First-principles data

Task: estimate the RPBE//r²SCAN+rVV10 result for the etch step H(g) → H (on its neighbour Si), with the surface's Ge-Si parted (the first reaction of H• near the Ge-Si dimer bond of (*Si)2(*SiH)GeH) on Si0.5Ge0.5(100)-2×1 capped with one H per dimer atom (near the site: one Si atom starts bonded to H at 1.49, Ge at 2.38, Ge at 2.39, Ge at 2.44 Å, 1.22 nm² cell) (remark: not checked against measurements; one random arrangement of the alloy).
Answer: E(product) − E(separated reactants) -1.15 eV

Task: estimate the transition-state theory on r²SCAN+rVV10 result for the etch step (*Si)3Si• + PF5(g) → (*Si)3SiF + PF4(g) (the dangling bond taking F from PF5) on Si(111) terminated with one F per outermost Si atom (surface area of 1.15 nm² per cell) (remark: this method missed its lab check on barriers; a structure isn't fully relaxed; semilocal DFT tends to lower or remove radicals' barriers).
Answer: log10 r (r in s⁻¹ per free site) from the gas phase at 1 Torr, 25 °C -8.4, log10 r (r in s⁻¹ per free site) from the gas phase at 1 Torr, 250 °C -4.2 and log10 r (r in s⁻¹ per free site) from the gas phase at 1 Torr, 600 °C -1.7

Q: What does binary-encounter-Bethe (BEB) theory on Hartree-Fock orbitals with an ωB97M-V threshold give for gaseous AsH2Br (name: bromoarsine) (remark: this method missed its lab check)?
A: The total electron ionization (EI) cross-section maximum is 8.80 Å².

Task: estimate the RPBE//rev-vdW-DF2 result for the reaction Cu(CF3C(O)CC(CF3)O)* → Cu* + CF3C(O)CC(CF3)O* on Al/Cu-terminated θ-CuAl2(101) (remark: an earlier saddle may be higher).
Answer: forward barrier E_a,fwd, referenced to the adsorbed reactant 0.19 eV

Q: What does LAK on r²SCAN geometries give for an O atom (bonded to 2 In and 2 Zn; 3.25 Å from the defect) at an O vacancy (charge 0; the missing O was bonded to 1 In, 1 Ga and 2 Zn; nearest metals Ga at 1.4 Å, Zn at 1.6 Å, Zn at 1.7 Å, In at 2.7 Å and Zn at 3.3 Å) in amorphous 5:1:6 indium-gallium-zinc oxide (remark: such values missed their lab check; a learned potential made the glass)?
A: The electric quadrupole coupling constant C_Q of the O-17 nucleus is 3.34 MHz.

Q: What does transition-state theory on rev-vdW-DF2//r²SCAN+rVV10 give for the etch step *GaF2 + HF(g) → *GaF2-F + H (on 1 P), where F is shared with Ga (HF splitting its H-F bond; once the site has reacted with 2 HF) on bare GaP(110) surface (surface area of 1.25 nm² per cell) (remark: not checked against measurements; a barrierless path may exist)?
A: The lg(k/s⁻¹) at 25 °C, reactant state an intermediate is 3.8, the lg(k/s⁻¹) at 250 °C, reactant state an intermediate is 7.5 and the lg(k/s⁻¹) at 600 °C, reactant state an intermediate is 9.5.

Q: What does G0W0@ωB97X-D3(BJ)//ωB97X-D3(BJ) give for gaseous LaH(OMe)2 (name: hydridodimethoxolanthanum) (remark: not checked against measurements)?
A: The BE of occupied level 7 (levels counted from the highest, degeneracies grouped) is 20.9 eV, the BE of occupied level 8 (levels counted from the highest, degeneracies grouped) is 21.2 eV, the BE of occupied level 9 (levels counted from the highest, degeneracies grouped) is 25.1 eV, the BE of occupied level 10 (levels counted from the highest, degeneracies grouped) is 25.2 eV, the BE of occupied level 11 (levels counted from the highest, degeneracies grouped) is 25.6 eV and the BE of occupied level 12 (levels counted from the highest, degeneracies grouped) is 29.8 eV.

Q: What does RPBE//rev-vdW-DF2 give for the reaction H2* → 2 H* on Al-terminated Al3Ta(110) precovered with 21.5 H per nm² (in-plane cell area 1.4 nm²) (remark: the barrier may be too high, as the path starts above the reactants' lowest state; the layer rearranges into a higher form than its reference, and a lower one may exist; the layer is metastable)?
A: The forward barrier E_a,fwd, referenced to the adsorbed reactant is 1.49 eV, the apparent activation energy relative to the gas-phase reactant is 1.51 eV and the ΔΔE_TS (covered − clean, each vs. gas phase) is 0.43 eV.